DFT results

| Compound | Space group | Theory | Average volume per atom [A^3/atom] |
|---|---|---|---|
| Sn2OBr2 | C2/m | r²SCAN+rVV10 | 29 |